DFT results

[r2SCAN-D4//ωB97X-D3(BJ)] gaseous GeMe2(CF3), name: dimethyl(trifluoromethyl)germanium (remark: not checked against measurements): vertical ionization energy = 8.30 eV, adiabatic ionization energy = 7.30 eV, vertical electron affinity = 1.14 eV, adiabatic electron affinity = 1.95 eV, anion vertical detachment energy = 2.51 eV